DFT results

At the r2SCAN+rVV10 level, orthorhombic Ba3In2As4 (Pnnm) shows a barium 5p occupation number per atom of 6.0, an occupied Ba 5p band centre relative to the VBM of -13.23 eV, an indium 5s occupation number per atom of 1.1, an occupied In 5s band centre relative to the VBM of -5.73 eV, an indium 5p occupation number per atom of 1.8 and an arsenic 4s occupation number per atom of 1.7.
At the r2SCAN+rVV10 shifted to the HSE06 gap level, monoclinic C8H8OS (P21/c) shows a refractive index (589 nm, nearly ⊥ bc plane) of 1.81, a n (λ = 589 nm, E at 7° to c) of 2.29 and a refractive index at 589 nm for light polarized along b of 2.52.